Simulation summary

Compound	Space group	Case	Theory	Remark	Result
wurtzite GaN	P63mc	Ca on Ga's site next to interstitial Be, charge +1, C1 but nearly Cs symmetry, local vibrational mode: the highest of 9 found about its light atoms, mainly a stretch of N-Be	DFT (r2SCAN)	further local modes may be missing	Δω_harm (¹⁴N → ¹⁵N at an N site 1.59 Å from the defect Be) -9.4 1/cm
4H-silicon carbide	-	O–Sc defect pair (Oᵢ–Sc_Si), 4H polytype, charge -1, Cs symmetry, local vibrational mode: the highest of 3, an asymmetric C-O-Si stretch	DFT (r2SCAN)	-	harmonic ¹⁶O → ¹⁸O isotope shift for the defect O atom -38.8 1/cm; harmonic wavenumber shift on replacing ¹²C with ¹³C at a neighboring site 1.41 Å from the defect O atom -15.9 1/cm